Simulation summary

Crystal & Symmetry & Case & Theory & Remark & Result \\
\hline
Y_Hf–V_O pair at the 180° (010) DW in polar o-phase HfO2 (Pca2_1) & - & with the tetragonal pattern reversed and the polar layers in register, which is locally Pbca, charge +1, defect at (0, 0, 0) and (0.25, -0.25, 0.25) of the non-polar parent's cell, 3-fold O site, one defect per 53 Å² of wall & r²SCAN+rVV10 & - & distance from Y to its nearest bonded neighbour at the lowest-energy domain-wall site 2.16 Å; Bader charge of Y at its most stable site at the domain wall 2.24 e; shortest bond distance around Y in the more stable domain 2.17 Å; Bader charge of Y in its preferred domain 2.24 e \\
InGaZnO4 & #10 & P atom occupying an O lattice site (PO), Ga and Zn ordered in rows, charge 0, spin 1/2, on the O site with 2 Ga and 2 Zn at a mean 2.03 Å, about Cs symmetry & r²SCAN on HSE06 geometries & this charge is never the stable one & N↑ − N↓ summed over all Ga atoms 0.00 electrons; N↑ − N↓ summed over all In atoms 0.00 electrons; N↑ − N↓ summed over all O atoms 0.34 electrons; N↑ − N↓ summed over all P atoms 0.55 electrons; N↑ − N↓ summed over all Zn atoms 0.11 electrons \\
bare Si(100) in the p(2×2) buckled-dimer reconstruction & - & C atom (in C5O5W; bonded to O and W; one of 5 alike) of reacted W(CO)6 (split into C5O5W (on Si) and CO (on Si)), coverage 0.85 per nm² & r²SCAN ΔSCF on r²SCAN+rVV10 geometries & its lab check passed, but had no case like this; other products may be lower; less sure, as electrons probably drifted into a level that the hole pulls down & carbon 1s ionisation energy referred to the adsorbate-free surface's vacuum level after calibration against a single measured line 291.77 eV \\
an N vacancy near the interface of Si3N4 on Si(001) & - & 2.3 Å into the amorphous Si3N4 from interface 2, at a site bonded to 3 Si, Fermi level at the VBM of Si, against N2 molecules & HSE06 & one site in one model; probably a metastable form; not checked against measurements & defect formation energy E_f for q = 0 3.93 eV \\
the gas-phase reaction cyclo[C(CH(CH3)2)CH2CH2CH(CH3)CH2CH] → cyclo[C(C(CH2)(CH3))CH2CH2CH(CH3)CH2CH] + H2 & - & - & r²SCAN+rVV10//PBE0-D3(BJ) & not checked against measurements & ΔH_r(T = 298 K) 106.4 kJ/mol \\
polar orthorhombic (Pca21) Hf0.75Zr0.25O2 with uncompensated vacancies on 1.56% of the O sites & - & stress-free, one quasi-random Hf24Zr8O63 cell, lowest unconstrained path found for polarization reversal in 32 formula units & PBEsol & not checked against measurements; a path that begins at a vacancy wasn't tried & barrier height for polarization switching 56.5 meV per formula unit \\
Fe(CO)(g) dissociating to Fe(g) and CO(g) & - & - & r²SCAN-D4//ωB97X-D3(BJ) & not checked against measurements; a ground state's spin is unsure; the neutral has a lower form & BDE(0 K) 1.16 eV \\
reaction Al(acac)(CH3)* → Al(acac)* + CH3* on Al/Co-terminated CoAl(110) & - & acac: acetylacetonate & optB88-vdW//rev-vdW-DF2 & this method puts whole depositions too far uphill; the program warned about an electronic state & reaction energy E_rxn, non-interacting separate adsorbates 0.18 eV \\
reaction Ti(CH3CH(CH3)O)3(NH3)* → Ti(CH3CH(CH3)O)3(NH2)* + H* on N/Ti-terminated TiN(100) & - & - & harmonic transition-state theory on rev-vdW-DF2 & this method missed its lab check on barriers & log10 k_fwd (s⁻¹) at 200 °C 7.2; log10 k_fwd (s⁻¹) at 300 °C 8.0; log10 k_fwd (s⁻¹) at 400 °C 8.7; log10 of the reverse rate coefficient in s⁻¹ per surface site at 300 °C, for unit coverages of the reacting species 1.4 \\
gas-phase reaction Al(allyl)3 → Al(allyl)2 + allyl & - & - & a collision-limit estimate on ωB97M-V//PBE0-D3(BJ) & not checked against measurements & upper bound on log10(k∞/s⁻¹) at 200 °C -11.1; upper bound on log10(k∞/s⁻¹) at 300 °C -5.8; upper bound on log10(k∞/s⁻¹) at 400 °C -2.0 \\
SiH4 adsorbed on bare anatase TiO2(001) & - & coverage 0.78 per nm², intact & HSE06-D3//r²SCAN+rVV10 & not checked against measurements; the real surface's reconstruction is left out; at best metastable, as a reacted form is lower in r2SCAN+rVV10 & adsorption energy (negative if bound) -1.41 eV \\
HfBeSi & #194 & r2SCAN structure & PBEsol + Boltzmann transport with a constant mean free path & the same calculation in r2SCAN missed its lab check; a component's sign depends on the scattering that is assumed & ordinary low-field Hall coefficient R_H for B ∥ a at 295 K (negative for electrons) -1.27 ×10⁻¹⁰ m³/C; normal Hall coefficient at 295 K in a weak magnetic field parallel to c (negative for n-type conduction) -18.3 ×10⁻¹⁰ m³/C; ordinary ⟨R_H⟩ (295 K, B → 0, orientation average) -6.93 ×10⁻¹⁰ m³/C \\
gas-phase reaction SnH3I → SnH2 + HI & - & - & ωB97M(2)//PBE0-D3(BJ) & not checked against measurements & 298 K reaction enthalpy 186.0 kJ/mol \\
β-Si3N4(0001) with 6.0 F and 6.0 NH per nm² & - & C atom (in CH3; bonded to 3 H, and to Si of the surface) of reacted AlMe3 (split into C2H6AlF (with F from the slab, with no bond to the surface) and CH3 (on Si)), coverage 0.67 per nm² & HSE06 ΔSCF on r²SCAN+rVV10 geometries & its lab check passed, but had no case like this; other products may be lower & carbon 1s ionisation energy referred to the adsorbate-free surface's vacuum level after calibration against a single measured line 289.87 eV \\
splitting of adsorbed cyclo[CH(SiI2)CHCHCHCH] into adsorbed Cp and adsorbed SiI2 on the Si-terminated (10-12) facet of NbSi2 & - & - & harmonic transition-state theory on rev-vdW-DF2 & this method missed its lab check on barriers; the surface itself rearranges; further bonds break past the saddle & log10 of the reverse rate coefficient in s⁻¹ per surface site at 300 °C, for unit coverages of the reacting species 6.6 \\
Al(CH3)Cl2 adsorbed on the Ru(0001) surface & - & - & optB88-vdW//rev-vdW-DF2 & the same calculation in rev-vdW-DF2 missed its lab check on binding energies; a bond is so stretched that an adsorbate may be little more than its pieces; some starts fell apart, so it may be short-lived & G_ads (harmonic), 10 Pa, 200 °C -1.03 eV; G_ads (harmonic), 10 Pa, 300 °C -0.78 eV; G_ads (harmonic), 10 Pa, 400 °C -0.52 eV \\
a Ge dangling bond (backed by three Ge) near the interface of nitrided GeO2 on Ge(001) & - & 0.9 Å into the Ge from interface 2, total charge 0, reaction: Ge• + H2 → Ge-H + H & r2SCAN & one path at one site in one model; the released atom ends up bonded, not free; only H's modes are counted; not checked against measurements & ZPE correction to the forward barrier (H) -0.152 eV; ZPE correction to the forward barrier (D) -0.108 eV; zero-point energy correction to the reverse barrier for hydrogen -0.186 eV; zero-point energy correction to the reverse barrier for deuterium -0.132 eV; change in reaction energy due to zero-point energy, for hydrogen 0.034 eV; reaction ZPE change, products minus reactants, with D 0.024 eV \\
one Co interstitial in porous carbon-doped oxide (SiCOH) with a methyl-to-Si ratio of 2/3 & - & mean over cells' lowest sites & r2SCAN & not checked against measurements; the glass is a bond-switching model & trap level E_t − E_v (2+/+) 1.34 eV; trap level E_t − E_v (+/0) 3.69 eV; trap level E_t − E_v (0/−) 4.96 eV \\
amorphous oxide of Ga and Zn in the atomic ratio 1:5 & - & O atom (bonded to 1 Ga and 3 Zn at 1.86 to 2.22 Å), defect-free, quenched sample 2 & r²SCAN with semicore states & such values missed their lab check; a learned potential made the glass & ¹⁷O quadrupole coupling C_Q (eQV_zz/h) 3.48 MHz \\
formation of HfN* and Br* from adsorbed HfNBr on (100)-oriented HfN with Hf/N surface termination & - & - & harmonic transition-state theory on r²SCAN+rVV10//rev-vdW-DF2 & the same calculation in rev-vdW-DF2 missed its lab check on barriers; the program warned about an electronic state & log10 k_fwd (s⁻¹) at 200 °C 6.0; log10 k_fwd (s⁻¹) at 300 °C 7.1; log10 k_fwd (s⁻¹) at 400 °C 7.9; log10 of the reverse rate coefficient in s⁻¹ per surface site at 300 °C, for unit coverages of the reacting species 10.3 \\
amorphous HfO2 between W(110) electrodes & - & W atom (bonded to 1 O at 2.18 Å, 10 W at 2.65 to 3.22 Å and 1 Hf at 3.69 Å; in the electrode's outer plane) in a stack & LAK ΔSCF on r²SCAN geometries & atoms' shifts narrowly missed their lab check; one small model of the interface; the stack has a lower, rebuilt form & W 4f7/2 core-level binding energy referenced to E_F and calibrated against one experimental peak 31.29 eV; XPS binding-energy shift of W 4f referenced to the average line in the electrode's interior 0.13 eV \\
α-Al2O3(0001) surface without adsorbates & - & band of the antisymmetric deformation of CH3 bonded to Si (mixed with the antisymmetric deformation of CH3 bonded to N; 6 modes per cell) at the reacting site after the step SiMe3(NMe2) → SiMe3* + NMe2*, 1.4 nm² cell & PBEsol & such values missed their lab check in r2SCAN+rVV10; the product may have lower forms & harmonic band position averaged over modes with intensities as weights 1381 cm^-1 \\
amorphous In-Ga-Zn-O (In:Ga:Zn = 1:1:2) & - & Zn atom (bonded to 4 O at 1.89 to 2.01 Å), defect-free, quenched sample 6 & LAK on r²SCAN geometries & such values missed their lab check; a learned potential made the glass & ⁶⁷Zn quadrupolar coupling constant C_Q -20.9 MHz \\
clean (110) surface of tungsten & - & bis(ethylbenzene)molybdenum adsorbed on a full inhibitor layer of ethanol (bound by EtOH → C2H5O* + ½ H2; 6.7 per nm²), 1.48 nm² cell, gas at 10 Pa & transition-state theory on optB88-vdW//r²SCAN+rVV10 & not checked against measurements; with estimated vibrations & log10(equilibrium coverage) of the molecularly adsorbed species at 250 °C, as a fraction of sites and with reactions neglected -6.3 \\
the reaction CH2CH2OH* → CHCH2OH* + H* on Co(0001) & - & - & r²SCAN+rVV10//rev-vdW-DF2 & not checked against measurements & reaction energy E_rxn, non-interacting separate adsorbates -0.08 eV \\
Sc on the Al site at the coincidence interface between Al3Sc(111) and O-terminated α-quartz SiO2(0001) & - & one antisite atom per 0.87 nm², matched at 3:4 surface cells, rotated by 30°, SiO2 strained by 1.7% and 1.7% & r2SCAN & not checked against measurements; an idealized interface, with no sites tried inside the SiO2; the partner has distorted; a lower structure may exist; the conductor would break within itself first; the fracture surfaces are metastable; the bare oxygen-rich face may have a lower form & free-surface segregation energy of an antisite atom in Al3Sc, segregated to the Al3Sc fracture surface (negative if bound) -0.93 eV \\
Cu(111) with one atom added on the surface & - & reaction Cu* + Hhfac(g) → Cu(hfac)* + 0.5 H2(g) at the added Cu atom (originally bonded to 3 Cu), 1.37 nm² cell & r²SCAN+rVV10 & not checked against measurements & ligand uptake energy (negative = exothermic) -1.37 eV \\
zinc blende GaAs & #216 & Ba atom occupying a Ga lattice site (BaGa), charge -1, Ba relaxed off the site, no free-carrier scattering & HSE06 (partly with r²SCAN force constants) + T-matrix and Boltzmann transport & the same calculation in r2SCAN missed its lab check on dopants that give free carriers; the defect's scattering is probably a little low; from a small supercell, whose images affect the defect strongly; rough, as an atom is too loosely held to be harmonic & critical defect density n_c for a 10% loss of lattice thermal conductivity (LTC) at 300 K 2.1e+18 per cm³; critical defect density n_c for a 50% loss of lattice thermal conductivity (LTC) at 300 K 3.6e+19 per cm³ \\
an N vacancy near the interface of Si4O5N2 on Si(001) & - & 4.1 Å into the amorphous Si4O5N2 from interface 1, at a site bonded to 3 Si, Fermi level at the VBM of Si, against N2 molecules & HSE06 & one site in one model; not checked against measurements & defect formation energy E_f for q = 0 4.80 eV \\
isolated neutral Ne–Hf diatomic system & - & lowest electronic state found & scalar-relativistic r²SCAN & - & HOMO energy at 3.25 Å -3.71 eV \\
aqueous-phase Si–Br cleavage through HF attack on a Si(SiH3)3–Br cluster representing silicon after halogen etching & - & 3 further explicit waters, etchant at 1 mol/L, associative path & ωB97M-V/SMD//B3LYP-D4 & this method missed its lab check & ΔE_elec of the reactant complex vs. separated reactants -26.9 kJ/mol; electronic energy of the first transition state (Si–F bond formation with 2 hydrogen transfers) with respect to the isolated reactants -20.1 kJ/mol; E_el(adduct intermediate) − E_el(separated reactants) -62.6 kJ/mol; relative electronic energy of the product complex (separated reactants set to zero) -71.2 kJ/mol \\
β-LuAlB4 & - & r2SCAN structure, axes c < a < b & PBEsol + Boltzmann transport with a constant mean free path & the same calculation in r2SCAN missed its lab check; so anisotropic that a polycrystal's value can lie far from the mean & ordinary low-field Hall coefficient R_H for B ∥ a at 295 K (negative for electrons) -3.61 ×10⁻¹⁰ m³/C; normal Hall coefficient at 295 K (low field along b, negative for n-type conduction) 4.06 ×10⁻¹⁰ m³/C; normal Hall coefficient at 295 K in a weak magnetic field parallel to c (negative for n-type conduction) -3.31 ×10⁻¹⁰ m³/C; ordinary ⟨R_H⟩ (295 K, B → 0, orientation average) -0.954 ×10⁻¹⁰ m³/C \\